Calculations on gaseous HfO(OH) (name: hydroxooxohafnium) with G0W0@ωB97X-D3(BJ)//ωB97X-D3(BJ) (remark: not checked against measurements) yield a binding energy of occupied level 7 (counted from the highest, with levels of like energy grouped) of 25.9 eV and a binding energy of occupied level 8 (counted from the highest, with levels of like energy grouped) of 30.3 eV.
Calculations on the Li_{i}-La_{Hf} associate in monoclinic hafnium(IV) oxide (charge +1, spin 1/2, about C1 symmetry, nucleus: O with 1 O at 2.13 Å and 4 Hf at 2.18 to 2.73 Å, with the most spin) with r2SCAN on HSE06 geometries yield a quadrupole coupling eQVzz/h of ¹⁷O of -8.28 MHz and a net spin on the atom (in its Voronoi cell) of 0.545 electrons.
With r2SCAN, we obtain for substitutional In_Si near the interface of HfO2 with an Si(001) substrate (interface 1 (HfO2 on the upper Si(001) face), 3.0 Å into the Si) (remark: one site in one model; shallow levels aren't counted) a stable charge with the Fermi level at the VBM of Si of 0.00 e and a stable charge with the Fermi level at the CBM of Si of -1 e.
With r2SCAN, we obtain for diffusion of the pair of substitutional W and a vacancy on Ni sites along the Σ3 (111)[1-10] symmetric tilt grain boundary in CsCl-type NiAl (remark: not checked against measurements; a path might leave an antisite behind; a lower path may exist) a migration barrier (along [1-10]) of 2.70 eV, a migration barrier (along [11-2]) of 2.70 eV, a migration barrier in the easiest direction minus the bulk's of -0.02 eV and a migration barrier in the easiest direction minus the bulk's, plus the segregation energy of -0.62 eV.
Calculations on Fe migration by the vacancy mechanism in W (space group Pm-3n) (on W's site, paired with a vacancy of W) with optB86b-vdW on r2SCAN geometries yield a magnetic moment of Fe (in the lowest state) of 1.48 μB.
Calculations on the gas-phase abstraction Ir(acac)(cod) + CH3 → Ir(CH3C(O)CHC(CH2)O)(cod) + CH4 (acac: acetylacetonate, cod: 1,5-cyclooctadiene) with PBE0-D3(BJ)//ωB97X-D3(BJ) (remark: the same calculation in ωB97M-V missed its lab check on transition metals' reaction enthalpies) yield a reaction enthalpy at 298 K of -48.2 kJ/mol.
Calculations on an O atom (bonded to 1 O at 1.44 Å and 2 Hf at 2.14 Å; 2.5 Å from the defect's centre; 1.0 Å into the amorphous HfO2 from the interface) at interstitial O (charge 0; 0.7 Å into the amorphous SiO2 from the interface) in a stack of amorphous SiO2 with an amorphous HfO2 overlayer with r2SCAN ΔSCF on HSE06 geometries (remark: atoms' shifts narrowly missed their lab check; one small model of the interface; includes a wider rearrangement of the stack; atoms move off their sites) yield a core-level O 1s binding-energy shift (relative to the mean line inside the amorphous HfO2 without the defect) of 2.45 eV.
Calculations on tetragonal (P42/nmc) ZrO2 with Ge on 3.12% of the cation sites and Ce on 3.12% of the cation sites (stress-free, one quasi-random Zr30GeCeO64 cell) with r2SCAN+rVV10 yield a volume per cation site of 33.68 Å³.
With r2SCAN+rVV10, we obtain for the etch step (*Ge)3Ge• + BCl3(g) → (*Ge)3GeCl + BCl2(g) (the dangling bond taking Cl from BCl3) on (111) surface of germanium with every outermost atom terminated by a single hydrogen atom (A_cell = 1.25 nm²) a length of the new Ge-Cl bond in the product of 2.20 Å.
With harmonic transition-state theory on optB88-vdW//rev-vdW-DF2, we obtain for RhO(chd)* → Rh(chd)* + O* over the Rh(100) slab (chd: 1,3-cyclohexadiene) (remark: the same calculation in rev-vdW-DF2 missed its lab check on barriers) a log10 of the forward rate constant in s⁻¹ (200 °C) of 10.8, a log10 of the forward rate constant in s⁻¹ (300 °C) of 11.2, a log10 of the forward rate constant in s⁻¹ (400 °C) of 11.5 and a log10 of the backward rate constant in s⁻¹ (300 °C, per site at unit coverages) of 10.1.
Calculations on the breaking of the Al-O bond in a cluster model of Al2O3, Al(OH)2(H2O)-OAl(OH)2(H2O), on reaction with HCl in the aqueous phase (explicit solvation by 3 extra waters, 1 molar etchant in preassociated form, bond from metal to entering group formed first) with DLPNO-CCSD(T)/CBS//B3LYP-D4 plus ωB97M-V/SMD solvation (remark: this method missed its lab check; includes the metal's uptake of water; the metal may hold too few waters; forms with a further bridge, which can be much lower, were left out) yield a Gibbs energy of the first transition state relative to the separated reactants (Al-Cl forms and H transfer, 25 °C) of -28.7 kJ/mol, a Gibbs energy of the intermediate relative to the separated reactants (with the bond whole and a new group other than water on the metal, 25 °C) of -44.7 kJ/mol and a Gibbs energy of the product complex relative to the separated reactants (25 °C) of -25.5 kJ/mol.
Calculations on the Y_{Hf}-F_{O} associate in hafnium zirconate (space group Pc, no. 7) (polar orthorhombic phase, Hf and Zr in alternate (001) planes, charge +1, spin 1/2, on the O site with 2 Hf and 1 Zr at a mean 2.11 Å, about C1 symmetry, nucleus: F with 1 Y at 2.20 Å, 1 Zr at 2.21 Å, 1 Hf at 2.23 Å and 1 O at 2.41 Å, part of the defect, 3.17 Å from the atom with the most spin) with r2SCAN on HSE06 geometries (remark: a lower, rearranged state exists) yield a net spin on the atom (in its Voronoi cell) of -0.001 electrons.
Calculations on the Ga_{Si}-C_{Si} associate in 4H-carborundum (4H, q = 0, Cs symmetry) with PBEsol at r2SCAN's lattice yield a bond length C-C (the shortest at the defect) of 1.611 Å.
Calculations on the aqueous reaction Cl2 + Si2H6 → SiH3Cl + SiH3Cl (1 M undissociated species in pure water, implicit solvent only) with r2SCAN-D4/SMD//B3LYP-D4 (remark: checked against only a few measurements) yield a Gibbs energy of reaction at 25 °C of -354.2 kJ/mol.
Calculations on Bi on Si's site next to interstitial Ni in diamond cubic Si (space group Fd-3m) (net spin 0 μB at charge +1 and 1 μB at charge 0) with DD-r2SCAN (remark: the pair isn't bound at some charges) yield a mass-weighted displacement ΔQ between the charge states (+1/0) of 0.57 amu^½ Å and a largest displacement of an atom between the charge states (+1/0) of 0.05 Å.
With HSE06 on r2SCAN geometries, we obtain for an H atom (of a hydroxyl; nearest O at 1.002 and 1.73 Å; its O has In at 2.14 Å (which has 4 O), In at 2.20 Å (5 O), In at 2.58 Å (6 O)) at an O vacancy holding two H (charge +2; as one H on metal and a hydroxyl; the missing O was bonded to 3 In; nearest metals In at 1.9 Å, In at 2.2 Å, In at 2.7 Å, In at 3.1 Å and In at 3.3 Å) in amorphous In-Zn oxide (In:Zn = 5:1) (remark: such values missed their lab check, which had only other elements; a learned potential made the glass) a quadrupole coupling C_Q of ²H of 0.189 MHz and a field-gradient asymmetry η of 0.03.
With LAK, we obtain for N on O's site in a stack of monoclinic HfO2(010) between TiN(001) electrodes with 3.7 more O per nm² (4.3 Å from the electrode's outer plane at interface 1, in the monoclinic HfO2, at a site bonded to 3 Hf, 9.4×10¹³ per cm²) (remark: one site in one model; only its sign was checked against measurements) a shift of the electron barrier (positive if the effective work function rises) of 0.16 eV.
Calculations on Lu/Ta co-substituted anatase TiO2 with 1 Lu and 1 Ta on the Ti sublattice per 16 f.u. (lowest-energy configuration found, zero stress, space group Pm, axes of the ideal anatase cell with a ≤ b) with LDA (remark: not checked against measurements; includes local shifts around the defects) yield a mean polar displacement of Ti along a of 0.001 Å, a mean polar displacement of Ti along b of 0.000 Å, a mean polar displacement of Ti along c of 0.002 Å and an ionic polarization from formal charges of 0.5 μC/cm².
With HSE06//r2SCAN+rVV10, we obtain for a single Sb adatom on bare GaN(10-10) (remark: the same calculation in r2SCAN+rVV10 missed its lab check on barriers; assumes that the spin changes freely along the path) a hopping diffusion barrier in the easiest direction of 0.997 eV and a hopping diffusion barrier in the second easiest direction of 1.817 eV.
With PBEsol on HSE06 geometries, we obtain for Al on In's site next to Al on In's site in bixbyite In2O3 (space group Ia-3) (charge +1, spin 1/2, on the In site with 6 O at a mean 2.18 Å and the In site with 6 O at a mean 2.19 Å, about C1 symmetry, nucleus: In with 6 O at 2.13 to 2.25 Å, 3.88 Å from the atom with the most spin) (remark: the isotropic part lacks core polarization) an isotropic ¹¹⁵In hyperfine coupling a of -50.0 MHz and an axial ¹¹⁵In hyperfine coupling b (A∥ = a + 2b) of 2.25 MHz.
With r2SCAN, we obtain for an O atom (bonded to 2 In and 1 Ga; 2.56 Å from the defect) at interstitial H (charge +1; as a hydroxyl; nearest metals Ga at 2.6 Å, In at 2.7 Å, In at 2.7 Å, Ga at 3.0 Å and Zn at 3.4 Å) in amorphous InGaZnO4 (a-InGaZnO4) (remark: such values missed their lab check; a learned potential made the glass; includes a lasting rearrangement of the glass) a quadrupole coupling C_Q of ¹⁷O of 4.24 MHz and a field-gradient asymmetry η of 0.77.
With harmonic transition-state theory on r2SCAN+rVV10//rev-vdW-DF2, we obtain for the reaction AlH3(N(CH3)3)* → AlH3* + N(CH3)3* on Al/Sc-terminated Al3Sc(111) precovered with 3.0 (Cp) per nm² (slab cell with a surface area of 2.03 nm²) (remark: the same calculation in rev-vdW-DF2 missed its lab check on clean surfaces' barriers; may include a further rebuilding of the surface; no saddle was found on the path; may be too fast, as any rise to the separated fragments isn't counted) a log10 of the reaction probability per collision from the gas (300 °C, if the layer doesn't block it) of 0.0.
With LAK on r2SCAN geometries, we obtain for an O atom (bonded to 1 In and 2 Ga; 3.21 Å from the defect) at interstitial H (charge -1; as a hydroxyl; nearest metals Ga at 2.6 Å, In at 2.7 Å, In at 2.7 Å, Zn at 2.8 Å and Zn at 2.8 Å) in amorphous mixed oxide of indium, gallium and zinc in the atomic proportions 3:1:2 (remark: such values missed their lab check; a learned potential made the glass; metals trap two of the electrons, and in HSE06 such forms are almost never as stable as charge +1; includes a lasting rearrangement of the glass) a quadrupole coupling C_Q of ¹⁷O of 5.15 MHz.
Calculations on a single Ti atom adsorbed on free-standing monolayer 2H-MoS2 under −2% biaxial strain with HSE06 (remark: the same atoms are lower as another defect; such sites, shapes and spins missed their lab check) yield a net spin moment (charge -1) of 5 μB, a distance from the Ti atom to its nearest neighbour, S (charge -1) of 2.32 Å, a height of the Ti atom above the sheet's outer atomic plane (charge -1) of 1.45 Å and a Bader charge of the Ti atom (charge -1) of 1.09 e.
With PBE0-D3(BJ)//ωB97X-D3(BJ), we obtain for the gas-phase dissociative electron attachment e⁻ + TiCl3(dmae) → TiCl3 + dmae⁻ (dmae: 2-dimethylaminoethoxo) (remark: not checked against measurements) a thermochemical threshold energy at 0 K of 2.61 eV.
Calculations on the reaction Si2H6* → SiH3SiH2* + H* on Co/Si-terminated CoSi(100) precovered with 1.3 iPr-amd per nm² (1.56 nm² cell, iPr-amd: N,N'-diisopropylacetamidinate) with RPBE//rev-vdW-DF2 yield a reverse activation barrier from the separately adsorbed products of 1.02 eV and an energy of the transition state relative to the gas-phase reactant of -0.30 eV.
Calculations on the neutral hydrolysis of the B–O bond of the borosilicate glass model cluster B(OH)2–OSi(OH)3 in water (pure water, 6 explicit water molecules added, via the associative pathway) with ωB97M-V/SMD//B3LYP-D4 (remark: this method missed its lab check) yield a Gibbs energy of the reactant complex relative to the separated reactants (25 °C) of 6.1 kJ/mol, a Gibbs energy of the first transition state relative to the separated reactants (B-O forms, 25 °C) of 35.1 kJ/mol, a Gibbs energy of the first intermediate relative to the separated reactants (adduct, 25 °C) of 27.2 kJ/mol, a Gibbs energy of the second intermediate relative to the separated reactants (adduct, 25 °C) of 32.5 kJ/mol, a Gibbs energy of the third transition state relative to the separated reactants (H transfer, 25 °C) of 41.6 kJ/mol and a Gibbs energy of the third intermediate relative to the separated reactants (adduct, 25 °C) of 39.7 kJ/mol.
With PBEsol, we obtain for the band of the O-H stretch of hydrogen-bonded OH bonded to Si (the lower in wavenumber of 2 such; one mode per cell) at the reacting site after the step O-H* + Hf(OiPr)4 → O-Hf(OiPr)3* + iPrOH on α-cristobalite SiO2(101) with 4.9 single silanols per nm² (1.6 nm² cell) (remark: not checked against measurements; another conformer than in r2SCAN+rVV10; the product may have lower forms) an infrared intensity (per cell, field normal to the surface) of 340 km/mol.
Calculations on Hg_{Ti} in rutile titanium(IV) oxide (net magnetization 1 μB (q = -1), 0 μB (q = -2)) with HSE06 (remark: one charge is never the lowest (negative U); depends on the cell's size; such energies were too low in their lab check) yield a vertical emission energy if radiative (electron capture at charge -1) of 1.74 eV.
With r2SCAN-D4//ωB97X-D3(BJ), we obtain for the gas-phase abstraction Sc(Me-amd)Cp2 + OH → Sc(CH3NC(CH2)NCH3)Cp2 + H2O (Me-amd: N,N'-dimethylacetamidinate) (remark: the same calculation in ωB97M-V missed its lab check on activation energies) an activation enthalpy at 298 K (from separated reactants, doublet path) of -33.0 kJ/mol.
With HISS, we obtain for an O vacancy near the a-Al2O3/c-In2O3(001) (bixbyite) interface (mixed Al/In coordination (2 Al, 2 In), 0.0 Å inside a-Al2O3 from interface 2) (remark: one site in one model; a metastable level in HSE06; the defect moves or rebonds away from this site; a nearby site is lower; a lower state of another sort isn't counted; not converged with the cell's size; the same calculation in HSE06 missed its lab check) a transition level above valence band of bixbyite In2O3 (+1/0) of 2.90 eV.
With harmonic transition-state theory on RPBE//rev-vdW-DF2, we obtain for the reaction Ru(tmm)(CO)3* → Ru(CO)3* + tmm* on Al-terminated RuAl(100) precovered with 6.2 CH3 per nm² (1.61 nm² cell, tmm: trimethylenemethane) (remark: a lower path may have been missed; DFT didn't follow the whole path; the saddle is mainly another motion than the bond's breaking; may be too fast, as any rise to the separated fragments isn't counted; the reactant is unbound in this method, so this means little) a log10 of the forward rate constant in s⁻¹ (200 °C) of -22.9, a log10 of the forward rate constant in s⁻¹ (300 °C) of -17.0 and a log10 of the forward rate constant in s⁻¹ (400 °C) of -12.8.